DFT results

Within LDA (SIESTA, on a learned potential's structure, basis: double-ζ polarised, transmission mesh ang: 150), the Σ = 11 (113) boundary in copper with sulfur segregated to the large-volume substitutional site in a supercell 4 times the base cell is found to have an area-specific resistance of 0.3877 fΩ m².

Within r²SCAN (our DFT code, on a learned potential's structure), a (10-15) ruthenium grain boundary in its second structural form is found to have an area-specific resistance of 0.6303 fΩ m².

Within LDA (SIESTA, on a learned potential's structure, single-ζ), a Σ3 (110) twist boundary in molybdenum with sulfur replacing the host atom at the large-volume site is found to have an area-specific resistance of 0.8662 fΩ m².